Calculated properties

MACE-MPA-0 (machine-learned potential) run on Y2PTe2O (P-3m1, No. 164) finished: G_VRH = 33.04 GPa, Hill-averaged Young's modulus = 86.40 GPa, elastic stiffness constant C11 = 104.2 GPa, elastic stiffness constant C12 = 45.47 GPa, elastic stiffness constant C13 = 65.56 GPa, elastic stiffness constant C33 = 124.2 GPa
LDA run on BaVSe3 (P63/mmc, No. 194), ISPIN = 1 finished: electronic density of states near the Fermi level (within about 0.2 eV) = 0.920 states/eV per atom, energy difference E − EFM (reference initialized as FM) = 26.75 meV per V atom
r2SCAN run on KScZr2O6 (Amm2, No. 38), in the KScTi2O6 lattice (remark: doubtful) finished: average electron effective mass = 1.68 m0
MACE-MPA-0 (machine-learned potential) run on Li2CrSe2 (P-4m2, No. 115) finished: lowest ω_opt(Γ) (< 0 if imaginary) = 86.86 cm-1